Q: What does GGA-PBEsol give for CeAu₂Cd (Fm3̄m)?
A: The lattice parameter a is 6.976 Å, the density is 12.65 g/cm3 and the average nearest-neighbor distance ⟨d$_{NN}$⟩ is 3.021 Å.

Task: estimate the r²SCAN result for CdBe$_{2}$S$_{2}$Se (Imm2, #44).
Answer: lattice parameter a 3.649 Å, cell parameter along the b axis 11.31 Å, c 5.323 Å, density 4.136 g/cm3, average nearest-neighbor distance ⟨d$_{NN}$⟩ 2.201 Å and min. Se–1NN distance 2.240 Å

Task: estimate the r²SCAN result for W$_{2}$IrRh (Cmmm, #65).
Answer: lattice parameter a 5.495 Å, cell parameter along the b axis 7.809 Å, c 2.753 Å, density 18.64 g/cm3 and average nearest-neighbor distance ⟨d$_{NN}$⟩ 2.747 Å

Task: estimate the GGA-PBEsol result for Na$_{2}$MnSnSe$_{4}$ (I$\bar{4}$, #82).
Answer: lattice parameter a 6.822 Å, c 9.660 Å, density 3.956 g/cm3 and average nearest-neighbor distance ⟨d$_{NN}$⟩ 2.587 Å